Simulation summary

r²SCANh run on Cu2HgIn2S5 (Cm, no. 8) finished: formation enthalpy = -0.59 eV atom⁻¹
r2SCAN meta-GGA run on Fe3Ni3P2 (C2, no. 5) finished: formation enthalpy = -0.36 eV atom⁻¹
r²SCAN+rVV10 run on Mg2Cd3TeS4 (I-4m2, no. 119) finished: formation enthalpy = -1.05 eV atom⁻¹
r2SCAN meta-GGA run on Nb3GaN (Cmcm, no. 63) finished: formation enthalpy = -0.81 eV atom⁻¹
r2SCAN meta-GGA run on PZO (PbZrO3) (Amm2, no. 38) finished: formation enthalpy = -2.70 eV atom⁻¹
r2SCAN meta-GGA run on TiGe2O6 (C2/c, no. 15) finished: formation enthalpy = -2.27 eV atom⁻¹
r2SCAN meta-GGA run on SrCo7Pd24 (Pm-3m, no. 221) finished: formation enthalpy = -0.01 eV atom⁻¹
r2SCAN meta-GGA run on Zr6NiBi2 (P-62m, no. 189) finished: formation enthalpy = -0.44 eV atom⁻¹
r2SCAN meta-GGA run on Nb2Ni7 (C2/m) finished: formation enthalpy = -0.24 eV atom⁻¹
r²SCANh run on Y18AgCu5Si6S42 (R3) finished: formation enthalpy = -1.80 eV atom⁻¹
r2SCAN meta-GGA run on Ag16Cu8AuO4(PO4)7 (P1, no. 1) finished: formation enthalpy = -1.10 eV atom⁻¹
r²SCAN+rVV10 run on Sr3Be2O5 (P2_1/c, no. 14) finished: formation enthalpy = -3.03 eV atom⁻¹